| formula | system | theory | remark | shortest Rh-Rh internuclear distance in the cluster [Å] | min. distance to a surface oxygen atom [Å] | sum of the Bader charges of the cluster atoms [e] | m$_{s}$ of the cluster (Hirshfeld, net) [μ_B] | E$_{adh}$, frozen free-cluster reference (positive = bound) [eV] |
|---|---|---|---|---|---|---|---|---|
| Rh_5 cluster on the clean IrO$_{2}$(110) surface | lowest in energy among the flat-lying isomers | r2SCAN+rVV10 | the thin slab distorts | 2.46 | 2.02 | 1.87 | 3.4 | 12.61 |